Calculated properties

wurtzite magnesium selenide (space group #186) (at 1.5 GPa) was studied in GGA-PBEsol, where its volume strain ε$_{V}$ equals -2.902 %.

CaZn$_{2}$P$_{2}$ (space group #164) (at 10 GPa) was studied in GGA-PBEsol, where its volume strain ε$_{V}$ equals -10.12 %.

Within PBE+D3(BJ), 2H-SnS2 (space group P-3m1) (at 6 GPa) is found to have a volume strain ε$_{V}$ of -11.41 %.

Within r²SCAN, alpha-diplatinum silicide (at 5 GPa) is found to have a volume strain ε$_{V}$ of -2.075 %.

CsNaS (space group #129) (at 1.5 GPa) was studied in GGA-PBEsol, where its volume strain ε$_{V}$ equals -5.451 %.

Within GGA-PBEsol, delafossite CuAlO2 (space group R-3m) (at 6 GPa) is found to have a volume strain ε$_{V}$ of -3.192 %.

Within GGA-PBEsol, LaAgSb$_{2}$ (space group #129) (at 8 GPa) is found to have a volume strain ε$_{V}$ of -8.934 %.

Within GGA-PBEsol, calcium cyanamide (CaCN$_{2}$) (space group #166) (at 6 GPa) is found to have a volume strain ε$_{V}$ of -7.137 %.

Within GGA-PBEsol, lanthanum oxychloride (LaOCl) (space group #129) (at 1.5 GPa) is found to have a volume strain ε$_{V}$ of -1.775 %.

AlH3 (space group R-3c) (at 5 GPa) was studied in GGA-PBEsol, where its volume strain ε$_{V}$ equals -10.02 %.

gamma-MoC (space group P-6m2) (at 10 GPa) was studied in GGA-PBEsol, where its volume strain ε$_{V}$ equals -2.521 %.

IrO2 (space group P42/mnm) (at 1.5 GPa) was studied in GGA-PBEsol, where its volume strain ε$_{V}$ equals -0.506 %.

Within GGA-PBEsol, cadmoselite (cadmium selenide) (at 2 GPa) is found to have a volume strain ε$_{V}$ of -3.463 %.

sodium hexafluoroantimonate (NaSbF$_{6}$) (space group #225) (at 3 GPa) was studied in r²SCAN (remark: doubtful), where its volume strain ε$_{V}$ equals -7.657 %.

Within GGA-PBEsol, Ti$_{2}$CGe MAX phase (at 3 GPa) is found to have a volume strain ε$_{V}$ of -1.715 %.

Within GGA-PBEsol, D022 TiAl3 (space group I4/mmm) (at 9 GPa) is found to have a volume strain ε$_{V}$ of -6.768 %.